Calculated properties

1. polar Pca2_1 Hf₀.₅Zr₀.₅O₂(001) slab between the O faces of two RuO₂(100) electrodes shorted together, 8 cation planes thick, ordered alloy, rutile RuO2 strained to fit the film, abrupt single-domain model, polarization counted from cubic fluorite, with 1 O removed for each outermost cation at its top interface, polarized away from the top interface, at the interface that the polarization points toward: r²SCAN+rVV10 (remark: not checked against measurements; an electrode reconstructed; the film reconstructed here) number of contacts per unit area between film Zr and electrode Ru atoms 7.6 per nm², minimum Zr(film)–Ru(electrode) interatomic distance d_min 2.91 Å, average Zr–Ru contact length (Zr in the film, Ru in the electrode) 3.20 Å